Computed values

According to r²SCAN, Pd migration by the interstitial mechanism in TaN (space group P-6m2) has a Bader charge of Pd (at the transition state) of -0.33 e, a magnetic moment of Pd (at the transition state) of 0 μB, a relaxation volume (at the transition state) of 28.3 Å³, a shortest Pd-N distance (at the transition state) of 1.94 Å and a shortest Pd-Ta distance (at the transition state) of 2.30 Å.